r2SCAN+rVV10 run on MoO2Cl2 adsorbed on Ge(110), with one H on each top Ge atom, coverage 0.74 per nm², intact finished: shortest nonbonded distance from adsorbate Mo to surface H = 2.75 Å, largest change in Mo-Cl bond length on adsorption = 0.007 Å, largest change in Mo-O bond length on adsorption = 0.005 Å